Computed values

## Ni3Pt4Ta2 [C2/m]
PBEsol results
minimum optical phonon frequency ω_min at the Γ point (imaginary modes negative): 72.21 cm-1

## ordered Y4Te0.5Se0.5S4 [P-1]
MACE-MPA-0 (machine-learned potential) results
E_form: -2.0 eV atom⁻¹

## (100)-oriented CdSbP surface [C2], 6.6-Å-thick slab
LDA results
work function Φ: 4.6 eV

## beta-B3Si, bromine incorporated on the boron sublattice (site 4 of 4), on 1 of 48 sublattice sites
HSE06 results
substitution energy: 7.5 eV

## ZnPt5 [P4/mmm]
r2SCAN results
near-Fermi-level density of states (DOS, window half-width ≈ 0.2 eV): 1.169 states/eV per atom

## LuNbO4 [C2/m], (001) surface, 13.5 Å film
vdW-DF-cx results
calculated bandgap energy: 3.1 eV

## (110)-oriented SnSr2S3 surface [C2/c], 10.8-Å-thick slab
HISS results
calculated direct gap Eg,dir: 2.932 eV

## Hf3S5Te [P31m]
r2SCAN results
calculated width of the largest electronic gap close to EF: 1.090 eV
calculated energy of the lowest unoccupied state relative to the highest occupied state: 1.090 eV

## (11-20)-oriented SnCu2P2 surface [P-3m1], 7.6-Å-thick slab
HSE06 results
calculated bandgap energy: 0.0 eV

## Ru2Ni3Cu2 [R3m], (11-20) surface, 6.4 Å film
PBEsol results
magnetic moment: 0.2 μB/atom

## (10-10)-oriented Pb3MgS2Se2 surface [R-3m], 5.9-Å-thick slab
r²SCAN+rVV10 results
CBM depth below vacuum: 3.9 eV

## magnesium fluoride (MgF2) [Pbcn], (010) face, 11.1-Å-thick slab
LDA results
CBM depth below vacuum: 2.5 eV